DFT results

compound & space group & system & functional & remark & result \\
\hline
ZrTiSe4 & P2/m & - & BEEF-vdW & doubtful: it relaxed to a cell whose proportions differ from the given one's by over 8% & density of states within about 0.4 eV of the Fermi energy 0.264 states/eV per atom \\
trigonal Sc3HfC2Sb2 & P3m1, trigonal & - & r2SCAN meta-GGA & - & density of states within about 0.4 eV of the Fermi energy 0.430 states/eV per atom \\
4Hc-TaSe2 & - & germanium at the selenium position (site 2 of 4), 12.5% Ge & rVV10 & - & density of states within about 0.4 eV of the Fermi energy 0.657 states/eV per atom \\
6R-TaS2 & R3m, rhombohedral & - & HSE06+D3(BJ) & - & density of states within about 0.4 eV of the Fermi energy 0.404 states/eV per atom \\
Ti4AlC3 & P63/mmc & - & MVS & - & density of states within about 0.4 eV of the Fermi energy 0.251 states/eV per atom \\
trigonal HfNb2C3 & P-3m1, trigonal & molybdenum at the niobium position, 1 in 8 & r2SCAN meta-GGA & - & density of states within about 0.4 eV of the Fermi energy 0.282 states/eV per atom \\
Ca2RuZn3 & R-3m & neutral H interstitial, 24-atom cell & HISS & - & density of states within about 0.4 eV of the Fermi energy 0.369 states/eV per atom \\
tetragonal NbVCu2Ge4 & P4mm, tetragonal & tantalum at the vanadium position, 1 in 4 & r2SCAN meta-GGA & - & density of states within about 0.4 eV of the Fermi energy 0.264 states/eV per atom \\
trigonal NbGe2 & P3_212, trigonal & manganese at the niobium position, 1 in 9 & r2SCAN meta-GGA & - & density of states within about 0.4 eV of the Fermi energy 0.343 states/eV per atom; near-E_F spin polarization 5.98 %; maximum spin magnetic moment on a single atom 3.628 μB \\
triclinic SrCaRu2Pb4O12 & P-1, triclinic & - & AM05 & - & density of states within about 0.4 eV of the Fermi energy 0.419 states/eV per atom; near-E_F spin polarization 8.90 %; maximum spin magnetic moment on a single atom 0.999 μB \\
tetragonal Ru3GeSi2 & P4/mmm, tetragonal & neutral ruthenium-on-silicon antisite defect, 24-atom cell & DFT (PBEsol) & - & density of states within about 0.4 eV of the Fermi energy 0.340 states/eV per atom \\
triclinic TaMoCo3Al7 & P1, triclinic & silicon at the aluminum position (next to 10 Al, 1 Mo and 1 Ta), 1 in 21 & r²SCAN+rVV10 & - & density of states within about 0.4 eV of the Fermi energy 0.657 states/eV per atom \\
Sr2Cu3O5 & Cmmm & - & HSE06 hybrid DFT & - & density of states within about 0.4 eV of the Fermi energy 0.154 states/eV per atom \\
YbAl2 & Fd-3m & Si substituting for Al, 1 in 16 & DFT (PBEsol) & doubtful & density of states within about 0.4 eV of the Fermi energy 3.139 states/eV per atom \\
triclinic La4InCl5 & P-1, triclinic & selenium at the chlorine position (site 2 of 3), 1 in 20 & DFT-LDA & - & density of states within about 0.4 eV of the Fermi energy 0.433 states/eV per atom \\
rhombohedral LaAuGa2 & R-3m, rhombohedral & silicon at the gallium position, 1 in 16 & vdW-DF-cx & - & density of states within about 0.4 eV of the Fermi energy 0.465 states/eV per atom \\
orthorhombic MoP2 & Cmc2_1, orthorhombic & indium at the molybdenum position, 1 in 12 & r²SCAN+rVV10 & - & density of states within about 0.4 eV of the Fermi energy 0.225 states/eV per atom \\
ErPdCu4 & F-43m & Ni substituting for Pd, 1 in 4 & HSE06 hybrid DFT & - & density of states within about 0.4 eV of the Fermi energy 0.389 states/eV per atom; near-E_F spin polarization 6.15 %; cell spin magnetic moment 13.5 μB; maximum spin magnetic moment on a single atom 3.092 μB \\
C15 TaCo2 & Fd-3m & Ti substituting for Co, 25% Ti & OFR2 & - & density of states within about 0.4 eV of the Fermi energy 1.084 states/eV per atom; near-E_F spin polarization -2.61 %; cell spin magnetic moment 0.800 μB; maximum spin magnetic moment on a single atom 0.145 μB \\
rhombohedral MgIn2VO6 & R3, rhombohedral & - & N12 & - & density of states within about 0.4 eV of the Fermi energy 0.338 states/eV per atom; near-E_F spin polarization 96.67 %; maximum spin magnetic moment on a single atom 0.952 μB \\
cubic W & Im-3m, cubic & substitutional tantalum atom, 1 in 32 & HLE17 & - & density of states within about 0.4 eV of the Fermi energy 0.564 states/eV per atom \\
rhombohedral Mg3Y2Cu & R-3m, rhombohedral & lutetium at the yttrium position, 1 in 8 & HISS & - & density of states within about 0.4 eV of the Fermi energy 0.623 states/eV per atom \\
tetragonal TaVRh6 & P4/mmm, tetragonal & titanium at the tantalum position, 1 in 4 & DFT (PBEsol) & - & density of states within about 0.4 eV of the Fermi energy 0.655 states/eV per atom \\
trigonal V2Ru & P-3m1, trigonal & neutral vanadium monovacancy (next to 5 Ru and 9 V), 36-atom cell & DFT (PBEsol) & doubtful: the average over energy may be far from the value at the Fermi level itself, and can even change the other way & density of states within about 0.4 eV of the Fermi energy 0.749 states/eV per atom \\
tetragonal Pd12AuSn3 & P4/mmm, tetragonal & neutral tin monovacancy (site 1 of 2), 32-atom cell & rMS-RPBEl & - & density of states within about 0.4 eV of the Fermi energy 0.869 states/eV per atom \\
orthorhombic FeRuZn6 & Cmcm, orthorhombic & - & r2SCAN meta-GGA & not the ground state & density of states within about 0.4 eV of the Fermi energy 0.289 states/eV per atom; near-E_F spin polarization -23.98 %; maximum spin magnetic moment on a single atom 2.375 μB; RuZn3–FeZn3 mixing energy (I4/mmm endmembers as reference) -27.51 meV per atom \\
orthorhombic LaZnAl & Imm2, orthorhombic & neutral zinc-on-lanthanum antisite defect (site 1 of 2), 24-atom cell & DFT (PBEsol) & doubtful: the average over energy may be far from the value at the Fermi level itself, and can even change the other way & density of states within about 0.4 eV of the Fermi energy 0.555 states/eV per atom \\
trigonal RhCu2 & P-3m1, trigonal & - & vdW-DF & - & density of states within about 0.4 eV of the Fermi energy 0.750 states/eV per atom \\
orthorhombic Pt3Ni2CuAl6 & Cmmm, orthorhombic & - & AM05 & - & density of states within about 0.4 eV of the Fermi energy 0.355 states/eV per atom \\
LiRuO3 & R-3c & Mg substituting for Li, 1 in 8 & r2SCAN meta-GGA & doubtful: a missing or small moment may come from starting with too little spin, or none & density of states within about 0.4 eV of the Fermi energy 0.607 states/eV per atom \\
Cu2GeS3 & Imm2 & Zn substituting for Cu, 1 in 10 & HSE06 hybrid DFT & - & density of states within about 0.4 eV of the Fermi energy 0.091 states/eV per atom \\
trigonal Co2AlSi2 & P-3m1, trigonal & germanium at the silicon position, 1 in 18 & BEEF-vdW & - & density of states within about 0.4 eV of the Fermi energy 0.358 states/eV per atom \\